DFT results

Formula & System & Functional & Remark & Result \\
\hline
amorphous In-Ga-Zn oxide (In:Ga:Zn = 1:2:1) & O atom (bonded to 1 Ga and 2 Zn; 3.53 Å from the defect) at interstitial H (charge +1; as a hydroxyl; nearest metals Ga at 2.3 Å, Ga at 2.6 Å, In at 2.7 Å, Ga at 2.8 Å and In at 3.0 Å) & HSE06 on r2SCAN geometries & such values missed their lab check; a learned potential made the glass & ¹⁷O quadrupole coupling constant (C_Q) 5.03 MHz \\
amorphous oxide of In and Zn in the atomic ratio 5:1 & O atom (bonded to 3 In and 1 Zn; 3.11 Å from the defect) at interstitial H (charge -1; as H on metal; nearest metals In at 1.7 Å, In at 1.8 Å, In at 2.7 Å, Zn at 3.4 Å and Zn at 3.6 Å) & LAK on r2SCAN geometries & such values missed their lab check; a learned potential made the glass; usually not the lowest form at this charge; the sign means little, as η is near 1 & ¹⁷O quadrupole coupling constant (C_Q) -1.14 MHz \\
amorphous oxide of Ga and Zn in the atomic ratio 2:1 & O atom (bonded to 2 Ga and 1 Zn; 3.64 Å from the defect) at an O vacancy holding two H (charge 0; as two H on metals; the missing O was bonded to 2 Ga and 1 Zn; nearest metals Ga at 1.7 Å, Zn at 1.8 Å, Ga at 2.1 Å, Ga at 3.0 Å and Ga at 3.3 Å) & DFT (r2SCAN) & such values missed their lab check; a learned potential made the glass & ¹⁷O quadrupole coupling constant (C_Q) 5.05 MHz; quadrupolar asymmetry 0.46 \\
a-In–Ga–Zn–O with cation ratio In:Ga:Zn = 10:1:1 & O atom (bonded to 4 In and 1 Zn at 2.19 to 2.46 Å), no defects, quench #7 & DFT (r2SCAN) & such values missed their lab check; a learned potential made the glass & ¹⁷O quadrupole coupling constant (C_Q) 0.71 MHz; quadrupolar asymmetry 0.80 \\
amorphous Ga-Zn oxide (Ga:Zn = 5:1) & O atom (bonded to 3 Ga at 1.86 to 1.91 Å) (the higher in coupling of 2 such), defect-free, quenched sample 3 & DFT (r2SCAN) & such values missed their lab check; a learned potential made the glass & ¹⁷O quadrupole coupling constant (C_Q) 6.33 MHz; quadrupolar asymmetry 0.14 \\
amorphous oxide of Ga and Zn in the atomic ratio 1:1 & O atom (bonded to 2 Ga and 1 Zn at 1.83 to 2.03 Å), no defects, quench #5 & HSE06 on r2SCAN geometries & such values missed their lab check; a learned potential made the glass & ¹⁷O quadrupole coupling constant (C_Q) -3.14 MHz \\
amorphous oxide of In and Ga in the atomic ratio 3:1 & O atom (bonded to 4 In; 2.47 Å from the defect) at an O vacancy with one H 2.3 Å away (charge -1; as H on metal; the missing O was bonded to 3 In; the metals nearest to the vacant site are In at 1.3 Å, In at 2.0 Å, In at 2.5 Å, In at 3.7 Å and In at 3.8 Å) & HSE06 on r2SCAN geometries & such values missed their lab check; a learned potential made the glass; the structure isn't a minimum in HSE06; it may ionize in a larger cell; metals trap two of the electrons, and in HSE06 such forms are almost never as stable as charge +1 & ¹⁷O quadrupole coupling constant (C_Q) 2.66 MHz \\
amorphous In-Ga-Zn oxide (In:Ga:Zn = 2:3:1) & O atom (bonded to 1 In, 1 Ga and 1 Zn; 3.83 Å from the defect) at an O vacancy with one H 3.4 Å away (charge -1; as H on metal; the missing O was bonded to 2 In, 1 Ga and 1 Zn; the metals nearest to the vacant site are In at 1.5 Å, In at 1.8 Å, In at 2.6 Å, In at 2.8 Å and Ga at 3.4 Å) & DFT (r2SCAN) & such values missed their lab check; a learned potential made the glass; metals trap two of the electrons, and in HSE06 such forms are almost never as stable as charge +1 & ¹⁷O quadrupole coupling constant (C_Q) -4.75 MHz; quadrupolar asymmetry 0.89 \\
amorphous oxide of In and Zn in the atomic ratio 1:2 & O atom (bonded to 4 Zn at 1.92 to 2.00 Å), no defects, quench #3 & HSE06 on r2SCAN geometries & such values missed their lab check; a learned potential made the glass & ¹⁷O quadrupole coupling constant (C_Q) 0.59 MHz \\
a-In–Ga–Zn–O with cation ratio In:Ga:Zn = 2:1:3 & O atom (bonded to 2 Ga and 1 Zn; 3.60 Å from the defect) at interstitial H (charge -1; as a hydroxyl; nearest metals Zn at 2.5 Å, Zn at 2.5 Å, In at 2.7 Å, Ga at 2.7 Å and Zn at 3.2 Å) & LAK on r2SCAN geometries & such values missed their lab check; a learned potential made the glass; it may ionize in a larger cell; metals trap two of the electrons, and in HSE06 such forms are almost never as stable as charge +1 & ¹⁷O quadrupole coupling constant (C_Q) 5.34 MHz \\
amorphous oxide of In and Zn in the atomic ratio 1:1 & O atom (of a hydroxyl; neighbours Zn at 2.00 Å (which has 4 O), In at 2.20 Å (5 O), In at 2.22 Å (5 O); H at 1.009 Å; 1.01 Å from the defect) at an O vacancy holding two H (charge +2; as one H on metal and a hydroxyl; the missing O was bonded to 2 In and 2 Zn; nearest metals Zn at 1.9 Å, In at 2.1 Å, Zn at 2.6 Å, In at 3.0 Å and In at 3.6 Å) & LAK on r2SCAN geometries & such values missed their lab check; a learned potential made the glass & ¹⁷O quadrupole coupling constant (C_Q) -4.15 MHz; quadrupolar asymmetry 0.34 \\
amorphous oxide of In and Ga in the atomic ratio 1:1 & O atom (bonded to 3 In at 2.05 to 2.22 Å), no defects, quench #6 & HSE06 on r2SCAN geometries & such values missed their lab check; a learned potential made the glass & ¹⁷O quadrupole coupling constant (C_Q) -4.16 MHz \\
a-In–Ga–Zn–O with cation ratio In:Ga:Zn = 2:1:1 & O atom (bonded to 3 In and 1 Zn; 4.00 Å from the defect) at an O vacancy (charge 0; the missing O was bonded to 1 In and 2 Ga; nearest metals In at 1.6 Å, Ga at 1.7 Å, Ga at 2.2 Å, Zn at 3.4 Å and Zn at 3.5 Å) & HSE06 on r2SCAN geometries & such values missed their lab check; a learned potential made the glass & ¹⁷O quadrupole coupling constant (C_Q) -2.62 MHz \\
amorphous In-Ga-Zn oxide (In:Ga:Zn = 3:1:1) & O atom (bonded to 4 In at 2.10 to 2.29 Å), defect-free, quenched sample 6 & DFT (r2SCAN) & such values missed their lab check; a learned potential made the glass & ¹⁷O quadrupole coupling constant (C_Q) 2.27 MHz; quadrupolar asymmetry 0.24 \\
amorphous oxide of In and Ga in the atomic ratio 1:5 & O atom (bonded to 1 In and 2 Ga; to 2 Ga without the defect; 3.34 Å from the defect) at interstitial H (charge -1; as a hydroxyl; nearest metals Ga at 2.4 Å, In at 2.6 Å, Ga at 2.6 Å, Ga at 2.9 Å and In at 3.2 Å) & LAK on r2SCAN geometries & such values missed their lab check; a learned potential made the glass; metals trap two of the electrons, and in HSE06 such forms are almost never as stable as charge +1; includes a lasting rearrangement of the glass; the sign means little, as η is near 1 & ¹⁷O quadrupole coupling constant (C_Q) -3.47 MHz \\
amorphous oxide of In and Ga in the atomic ratio 2:1 & O atom (bonded to 1 In and 3 Ga; 2.68 Å from the defect) at an O vacancy holding two H (charge 0; as two H on metals; the missing O was bonded to 1 In and 2 Ga; nearest metals Ga at 2.0 Å, Ga at 2.1 Å, In at 2.4 Å, In at 2.9 Å and Ga at 3.6 Å) & DFT (r2SCAN) & such values missed their lab check; a learned potential made the glass & ¹⁷O quadrupole coupling constant (C_Q) 2.22 MHz; quadrupolar asymmetry 0.41 \\
amorphous InGaZnO4 cooled from the melt at 3 K/ps & O atom (bonded to 2 In, 1 Ga and 1 Zn; to 2 In and 1 Ga without the defect; 2.99 Å from the defect) at an O vacancy holding two H (charge 0; as two H on metals; the missing O was bonded to 2 In and 2 Zn; nearest metals In at 2.0 Å, Zn at 2.0 Å, Zn at 2.2 Å, In at 2.7 Å and Ga at 3.3 Å) & LAK on r2SCAN geometries & such values missed their lab check; a learned potential made the glass & ¹⁷O quadrupole coupling constant (C_Q) -2.52 MHz \\
a-In–Ga–Zn–O with cation ratio In:Ga:Zn = 5:1:6 & O atom (bonded to 2 In and 2 Zn; 3.45 Å from the defect) at an O vacancy (charge +2; the missing O was bonded to 2 In and 2 Zn; nearest metals In at 2.2 Å, Zn at 2.5 Å, Zn at 2.5 Å, Zn at 2.9 Å and Zn at 3.2 Å) & DFT (r2SCAN) & such values missed their lab check; a learned potential made the glass; includes a lasting rearrangement of the glass & ¹⁷O quadrupole coupling constant (C_Q) 1.86 MHz; quadrupolar asymmetry 0.36 \\
amorphous In-Ga-Zn oxide (In:Ga:Zn = 1:3:6) & O atom (bonded to 3 Zn; 3.19 Å from the defect) at an O vacancy holding one H (charge -1; as H on metal; the missing O was bonded to 1 Ga and 3 Zn; nearest metals Zn at 1.9 Å, Zn at 2.0 Å, Ga at 2.1 Å, Zn at 2.7 Å and Ga at 2.8 Å) & LAK on r2SCAN geometries & such values missed their lab check; a learned potential made the glass; metals trap two of the electrons, and in HSE06 such forms are almost never as stable as charge +1 & ¹⁷O quadrupole coupling constant (C_Q) 3.11 MHz \\
amorphous oxide of Ga and Zn in the atomic ratio 1:2 & O atom (bonded to 2 Ga and 1 Zn at 1.80 to 2.07 Å), no defects, quench #3 & DFT (r2SCAN) & such values missed their lab check; a learned potential made the glass & ¹⁷O quadrupole coupling constant (C_Q) 4.78 MHz; quadrupolar asymmetry 0.80 \\
amorphous oxide of In and Zn in the atomic ratio 1:5 & O atom (bonded to 1 In and 3 Zn at 1.93 to 2.15 Å), no defects, quench #5 & HSE06 on r2SCAN geometries & such values missed their lab check; a learned potential made the glass & ¹⁷O quadrupole coupling constant (C_Q) -2.64 MHz \\
amorphous oxide of In and Ga in the atomic ratio 1:2 & O atom (bonded to 3 In; 3.80 Å from the defect) at interstitial H (charge +1; as a hydroxyl; nearest metals Ga at 2.4 Å, In at 2.6 Å, In at 2.7 Å, In at 2.9 Å and Ga at 3.1 Å) & DFT (r2SCAN) & such values missed their lab check; a learned potential made the glass & ¹⁷O quadrupole coupling constant (C_Q) 5.28 MHz; quadrupolar asymmetry 0.29 \\
a-In–Ga–Zn–O with cation ratio In:Ga:Zn = 3:2:1 & O atom (bonded to 2 In and 1 Ga; 2.72 Å from the defect) at an O vacancy (charge +2; the missing O was bonded to 1 In and 2 Ga; nearest metals In at 2.3 Å, Ga at 2.3 Å, Ga at 2.4 Å, In at 2.9 Å and In at 3.4 Å) & HSE06 on r2SCAN geometries & such values missed their lab check; a learned potential made the glass; includes a lasting rearrangement of the glass & ¹⁷O quadrupole coupling constant (C_Q) 5.74 MHz \\
In2O3 in the amorphous phase & O atom (bonded to 3 In; 3.68 Å from the defect) at interstitial H (charge -1; as a hydroxyl; nearest metals In at 2.5 Å, In at 2.7 Å, In at 2.9 Å, In at 2.9 Å and In at 3.1 Å) & HSE06 on r2SCAN geometries & such values missed their lab check; a learned potential made the glass; the structure isn't a minimum in HSE06; it may ionize in a larger cell; metals trap two of the electrons, and in HSE06 such forms are almost never as stable as charge +1 & ¹⁷O quadrupole coupling constant (C_Q) 5.78 MHz \\
amorphous In-Ga-Zn oxide (In:Ga:Zn = 3:1:2) & O atom (bonded to 4 In; 2.75 Å from the defect) at an O vacancy with one H 3.3 Å away (charge -1; as H on metal; the missing O was bonded to 3 In and 1 Zn; the metals nearest to the vacant site are In at 1.7 Å, In at 2.1 Å, In at 2.5 Å, In at 2.7 Å and Zn at 3.7 Å) & DFT (r2SCAN) & such values missed their lab check; a learned potential made the glass; it may ionize in a larger cell; metals trap two of the electrons, and in HSE06 such forms are almost never as stable as charge +1 & ¹⁷O quadrupole coupling constant (C_Q) 2.72 MHz; quadrupolar asymmetry 0.62 \\
a-In–Ga–Zn–O with cation ratio In:Ga:Zn = 1:4:1 & O atom (bonded to 3 Ga at 1.90 to 1.92 Å), no defects, quench #6 & DFT (r2SCAN) & such values missed their lab check; a learned potential made the glass & ¹⁷O quadrupole coupling constant (C_Q) 6.00 MHz; quadrupolar asymmetry 0.46 \\
amorphous In-Ga-Zn oxide (In:Ga:Zn = 1:1:2) & O atom (bonded to 1 Ga and 3 Zn at 1.85 to 2.34 Å), defect-free, quenched sample 7 & HSE06 on r2SCAN geometries & such values missed their lab check; a learned potential made the glass & ¹⁷O quadrupole coupling constant (C_Q) 3.36 MHz \\
amorphous In-Ga-Zn oxide (In:Ga:Zn = 5:1:3) & O atom (bonded to 2 In and 2 Zn; 3.48 Å from the defect) at interstitial H (charge -1; as a hydroxyl; nearest metals Ga at 2.3 Å, Zn at 2.4 Å, In at 2.7 Å, Zn at 2.8 Å and In at 2.9 Å) & DFT (r2SCAN) & such values missed their lab check; a learned potential made the glass; it may ionize in a larger cell; metals trap two of the electrons, and in HSE06 such forms are almost never as stable as charge +1; includes a lasting rearrangement of the glass & ¹⁷O quadrupole coupling constant (C_Q) -3.29 MHz; quadrupolar asymmetry 0.86 \\